Simulation summary

CuSe2 (Pnnm), r2SCAN structure, axes c < a < b
functional: HSE06 + Boltzmann transport with a constant mean free path
remark: the same calculation in r2SCAN missed its lab check
nH(295 K) from the magnitude of the mean Hall coefficient: 2.88 ×10²² cm⁻³
Hall mobility μH at 295 K per nanometer of mean free path: 1.60 cm²/(V s)

a-InGaZnO (In:Ga:Zn = 1:2:1), In atom (neighbours O at 2.06, 2.07, 2.17 and 2.29 Å; H at 1.77 Å; nearest metal Ga at 3.07 Å; 1.77 Å from the defect) at an O vacancy holding two H (charge 0; as two H on metals; the missing O was bonded to 3 In; nearest metals In at 2.1 Å, In at 2.1 Å, In at 2.1 Å, Ga at 3.2 Å and Zn at 3.7 Å)
functional: r²SCAN ΔSCF
remark: not checked against measurements; a learned potential made the glass
ΔBE(In 3d) relative to the In mean in the defect-free film: 0.15 eV